Crystal	System	Method	Remark	Result
hydroxylated monoclinic HfO2(-111), with 2.3 terminal OH and 2.3 bridging OH per nm²	reaction O-Mg(C5H5)* + H2O → O-Mg(OH)* + CpH (co-reactant's ligand exchange; following O-H* + MgCp2 → O-Mg(C5H5)* + CpH; the grafted Mg is bonded to two O and one OH of the surface), 1.31 nm² cell	r²SCAN+rVV10	-	ΔZPE of adsorption prior to reaction 0.12 eV; ΔE_ZPE of reaction, separated products minus separated reactants 0.08 eV
otherwise hydrogen-terminated Ge(001) 2x1 surface	reaction SnCl2(g) → SnCl2* (addition to dangling bonds; the Sn atom bridges the two sites) at the two atoms of one dimer (bare Ge and bare Ge), cell cross-section 2.56 nm² parallel to the surface	r²SCAN+rVV10	one of the step's bonds has already formed	zero-point vibrational energy (ZPVE) correction to the adsorption energy of the reactant before it reacts 0.03 eV
clean silicon (001) surface with a 2×1 reconstruction	reaction SnH4(g) → SnH3* + H* (dissociative adsorption) at the two atoms of one dimer (bare Ge and bare Ge), cell cross-section 2.36 nm² parallel to the surface	r²SCAN+rVV10	-	zero-point vibrational energy (ZPVE) correction to the adsorption energy of the reactant before it reacts 0.02 eV